B2GP-PLYP-D3(BJ)//ωB97X-D3(BJ) gives the gas-phase ion-pair formation e⁻ + PtCl2(PMe3) → PtCl(PMe3)⁺ + Cl⁻ + e⁻ (remark: not checked against measurements) a thermochemical threshold energy at 0 K of 7.45 eV. ωB97M-V//ωB97X-D3(BJ) gives the gas-phase dissociative electron attachment e⁻ + PdCpH → PdCp + H⁻ (remark: not checked against measurements; a structure keeps a stray imaginary mode) a thermochemical threshold energy at 0 K of 1.57 eV. ωB97M-V//ωB97X-D3(BJ) gives the gas-phase dissociative ionization e⁻ + SiF3(hmds) → SiF2(hmds) + F⁺ + 2 e⁻ (hmds: bis(trimethylsilyl)amido) (remark: not checked against measurements) a thermochemical threshold energy at 0 K of 24.52 eV. B2GP-PLYP-D3(BJ)//ωB97X-D3(BJ) gives the gas-phase dissociative ionization e⁻ + BMe2(dmp) → BMe(dmp) + CH3⁺ + 2 e⁻ (dmp: 3-dimethylaminopropyl) (remark: not checked against measurements) a thermochemical threshold energy at 0 K of 13.74 eV.